First-principles data

cupric oxide (CuO) (No. 15) was studied in r²SCAN+U, where its shear modulus equals 49 GPa and its Young's modulus equals 131 GPa.
Within r²SCAN, TaON (P21/c) is found to have a shear modulus of 66 GPa and a Young's modulus of 181 GPa.
Within r²SCAN, Gd₅Sc₃O₁₂ (No. 24) is found to have a shear modulus of 64 GPa and a Young's modulus of 169 GPa.
Within r²SCAN, AlCrP2O2N4 (Pmc21) is found to have a shear modulus of 169 GPa and a Young's modulus of 412 GPa.